DFT results

gaseous WOF, name: fluorooxotungsten | CCSD(T)//ωB97X-D3(BJ) (remark: not checked against measurements) | vertical IP 9.44 eV | adiabatic ionization potential 8.80 eV | vertical electron affinity EA_v 1.76 eV
gas-phase protolysis Si(CH3)3(N(CH3)2) + CH3OH → Si(CH3)2(N(CH3)2)(OCH3) + CH4 | r2SCAN-D4//ωB97X-D3(BJ) | enthalpy change of the reaction at 298 K -123.5 kJ mol⁻¹
amorphous Si<sub>40</sub>C<sub>44</sub>H<sub>60</sub> (SiC:H, [H] = 42 at.%), reaction Si-C + HF → Si-F + H-C of one molecule with one Si-C bond, mean over 3 typical bonds | r2SCAN on r2SCAN+rVV10 geometries (remark: the same calculation in r2SCAN+rVV10 missed its lab check on reaction energies; the glass is a bond-switching model) | energy of reaction from the separated gas molecule and glass, negative when energetically favored -0.15 eV
the gas-phase dissociation SiH(OMe)2⁺ → Si(OMe)2⁺ + H | ωB97M-V//ωB97X-D3(BJ) (remark: not checked against measurements) | ΔE of dissociation at 0 K 3.92 eV